DFT results

At the r2SCAN+rVV10 level, 2H-TaS2 in P63/mmc (no spin) shows an incompressibility of 54 GPa.

According to r2SCAN meta-GGA, Hf7Zn6 in I4/mmm has a magnetization M of 0.00 Bohr magnetons per atom.